Simulation summary

| formula | space group | functional | magnetic moment per atom [μB/atom] |
|---|---|---|---|
| orthorhombic sodium strontium bismuth sulfide (NaSr2BiS4) | Cmmm | r2SCAN | 0.00 |
| TiPO3N | Ama2 | r²SCAN+D4 | 0.00 |
| hexagonal strontium platinum aluminum silicide (SrPt3AlSi) | P-6m2 | PBE | 0.00 |
| Li2BeF4 | P-1 | r²SCAN+rVV10 | 0.00 |